DFT results

TiS2I2 (C2/m) was studied in r2SCAN+rVV10 shifted to the HSE06 gap, where its zero-frequency electronic refractive index equals 2.65, its electronic dielectric constant equals 7.04, its index of refraction n for 589 nm light equals 2.76, its long-wavelength Δn equals 0.226, its birefringence Δn at 589 nm equals 0.366 and its direct-transition absorption onset at α = 1 × 10⁴ cm⁻¹ equals 1.72 eV.

C23H16 (P-1) was studied in r2SCAN+rVV10 shifted to the HSE06 gap, where its zero-frequency electronic refractive index equals 1.92, its electronic dielectric constant equals 3.70, its index of refraction n for 589 nm light equals 2.02, its long-wavelength Δn equals 0.436, its birefringence Δn at 589 nm equals 0.533 and its Abbe value equals 12.

CaZnOS (Pca21) was studied in r2SCAN shifted to the HSE06 gap, where its zero-frequency electronic refractive index equals 2.03, its electronic dielectric constant equals 4.14, its index of refraction n for 589 nm light equals 2.10, its long-wavelength Δn equals 0.054, its birefringence Δn at 589 nm equals 0.058 and its Abbe value equals 23.

Within r2SCAN+rVV10 shifted to the HSE06 gap, LiBa2GaS4 (P2_1/m) is found to have a zero-frequency electronic refractive index of 2.18, an electronic dielectric constant of 4.74, an index of refraction n for 589 nm light of 2.26, a long-wavelength Δn of 0.051, a birefringence Δn at 589 nm of 0.055 and an Abbe value of 20.

Within r2SCAN+rVV10 shifted to the HSE06 gap, Li2BaTcCl8 (P-1) is found to have a zero-frequency electronic refractive index of 1.88, an electronic dielectric constant of 3.52, an index of refraction n for 589 nm light of 1.95, a long-wavelength Δn of 0.070, a birefringence Δn at 589 nm of 0.094 and an Abbe value of 15.

K2Pt(PO4)2 (P-3) was studied in r2SCAN shifted to the HSE06 gap, where its zero-frequency electronic refractive index equals 1.76, its electronic dielectric constant equals 3.10, its index of refraction n for 589 nm light equals 1.80, its long-wavelength Δn equals 0.006, its birefringence Δn at 589 nm equals 0.005 and its Abbe value equals 26.

CsSrH2F (P4/mmm) was studied in r2SCAN shifted to the HSE06 gap, where its zero-frequency electronic refractive index equals 1.64, its electronic dielectric constant equals 2.69, its index of refraction n for 589 nm light equals 1.68, its long-wavelength Δn equals 0.003, its birefringence Δn at 589 nm equals 0.005 and its Abbe value equals 25.

CsCa(CO3)F (P-62m) was studied in r2SCAN shifted to the HSE06 gap, where its zero-frequency electronic refractive index equals 1.59, its electronic dielectric constant equals 2.52, its index of refraction n for 589 nm light equals 1.60, its long-wavelength Δn equals 0.097, its birefringence Δn at 589 nm equals 0.103 and its Abbe value equals 69.